First-principles data

[DFT-r2SCAN] RhPd6Au (P4/mmm): electronic density of states N(E_F) with SO coupling = 1.11 per eV per atom
[DFT-r2SCAN] Sc₆Ni₂Au (Immm, #71): electronic density of states N(E_F) with SO coupling = 1.02 per eV per atom
[DFT-r2SCAN] HfCo₂Zn (Fm3̄m, #225): electronic density of states N(E_F) with SO coupling = 0.40 per eV per atom, cohesive energy including spin-orbit coupling = 4.44 eV per atom
[DFT-r2SCAN] La₂PtSn₂ (C2/m, #12): electronic density of states N(E_F) with SO coupling = 0.61 per eV per atom
[DFT-r2SCAN] Mg₂AuGe (P4/mmm, #123): electronic density of states N(E_F) with SO coupling = 0.32 per eV per atom
[DFT-r2SCAN] Y5Ir2Au (I4/mcm): electronic density of states N(E_F) with SO coupling = 0.68 per eV per atom
[DFT-r2SCAN] NbPt₄Be₃ (P4/mmm, #123): electronic density of states N(E_F) with SO coupling = 0.26 per eV per atom, cohesive energy including spin-orbit coupling = 5.56 eV per atom
[DFT-r2SCAN] CuAu₃In (Pmmn, #59): electronic density of states N(E_F) with SO coupling = 0.34 per eV per atom
[DFT-r2SCAN] Au₇Ga₃Sn (C2/m, #12): electronic density of states N(E_F) with SO coupling = 0.31 per eV per atom
[r²SCAN+rVV10] SrPtBi (Pnma): electronic density of states N(E_F) with SO coupling = 0.49 per eV per atom
[DFT-r2SCAN] MgAuZnGa (R3m, #160): electronic density of states N(E_F) with SO coupling = 0.26 per eV per atom
[DFT-r2SCAN] TaMnRuIr (F4̄3m, #216): electronic density of states N(E_F) with SO coupling = 0.12 per eV per atom, cohesive energy including spin-orbit coupling = 6.37 eV per atom
[r²SCAN+rVV10] Cr₂IrTe₆ (C2/m, #12): electronic density of states N(E_F) with SO coupling = 0.51 per eV per atom
[r²SCAN+rVV10] AmTl₉Po₆ (I4/m, #87): electronic density of states N(E_F) with SO coupling = 0.53 per eV per atom
[DFT-r2SCAN] Mg₂Pt₉Ag (P4/mmm, #123): electronic density of states N(E_F) with SO coupling = 0.82 per eV per atom
[DFT-r2SCAN] Ag₈Au₂Zn₃ (P1̄, #2): electronic density of states N(E_F) with SO coupling = 0.28 per eV per atom
[DFT-r2SCAN] Ta₅Ga₂C₃ (R3̄m, #166): electronic density of states N(E_F) with SO coupling = 0.20 per eV per atom
[DFT-r2SCAN] Ta₅Al₃B (P6₃/mcm, #193): electronic density of states N(E_F) with SO coupling = 0.24 per eV per atom, cohesive energy including spin-orbit coupling = 6.51 eV per atom
[DFT-r2SCAN] WCr (Imma): electronic density of states N(E_F) with SO coupling = 0.31 per eV per atom, cohesive energy including spin-orbit coupling = 5.35 eV per atom
[r²SCAN+rVV10] LaSb₂P (Pm, #6): electronic density of states N(E_F) with SO coupling = 0.012 per eV per atom
[DFT-r2SCAN] BiCd₂HfO₆ (R3, #146): electronic density of states N(E_F) with SO coupling = 0.15 per eV per atom
[DFT-r2SCAN] Au₄Al₃Sn (Pmm2, #25): electronic density of states N(E_F) with SO coupling = 0.26 per eV per atom
[DFT-r2SCAN] LaAu₂Sn₃ (C2/m, #12): electronic density of states N(E_F) with SO coupling = 0.31 per eV per atom
[DFT-r2SCAN] Hf₃Ni₂Cu (Cmmm, #65): electronic density of states N(E_F) with SO coupling = 0.89 per eV per atom, cohesive energy including spin-orbit coupling = 5.48 eV per atom